First-principles data

We ran r2SCAN meta-GGA on V_As at the As core of the full 60° dislocation in GaAs in F-43m (Burgers vector 1/2⟨110⟩, line along ⟨110⟩, glide plane (111), core structure: glide set, with a 5/7 ring and a single period, one defect per 16.0 Å of line) and found that its distance of its best site from the core's centre (charge -1) is 0.6 Å and its excess Voronoi volume of its best site in the clean core (charge -1) is 8.7 %.
When C vacancy at the Si-core 90° basal Shockley partial in SiC in P63mc (4H polytype, Burgers vector 1/3⟨1-100⟩, line along ⟨11-20⟩, glide plane (0001), core structure: glide set, with the single-period reconstruction, one defect per 12.3 Å of line) is calculated with r2SCAN meta-GGA, the distance of its best site from the core's centre (charge 0) is 2.0 Å and the excess Voronoi volume of its best site in the clean core (charge 0) is -0.3 %.